First-principles data

Crystal & Space group & Case & Functional & Result \\
\hline
TiTaWCo & F-43m & - & r2SCAN+rVV10 & electronic DOS in a window of about ±0.4 eV centered on the Fermi energy 0.559 states/eV per atom \\
AlGaRe2Si2 & P4mm, #99 & superlattice with a 1 + 1 repeat & PET-OMAD-S (machine-learned potential) & G_H 145.2 GPa; isotropic Young's modulus in the Voigt–Reuss–Hill (VRH) scheme 351.6 GPa; highest Γ-point phonon frequency of the simulation cell 472.0 cm-1; Poisson's ratio (Voigt–Reuss–Hill average) 0.210; polycrystalline P-wave velocity 6.058 km s⁻¹; transverse acoustic velocity v_T in polycrystalline form 3.668 km s⁻¹ \\